Simulation summary

Formula  Symmetry  Method  Remark  Result
KO3Br  R3m, rhombohedral  PET-OMAD-S (machine-learned potential)  without LO-TO splitting  top optical phonon 766 cm-1
Sn3S2Se4  P3m1, trigonal  PET-OMAD-S+D3(BJ) (machine-learned potential)  doubtful: it relaxed to a cell whose proportions differ from the given one's by over 8%  shear modulus (Hill average) 22.04 GPa; Young's modulus (Hill average) 56.49 GPa; elastic constant C11 113.1 GPa; elastic constant C12 38.87 GPa; elastic constant C13 29.30 GPa; elastic constant C33 36.30 GPa
SiGe5Sb8  Pm, monoclinic  DFT-LDA  -  energy of formation 0.29 eV/atom
GeSe2  P-3m1, trigonal  optB88-vdW  -  volume 24.2 Å³/atom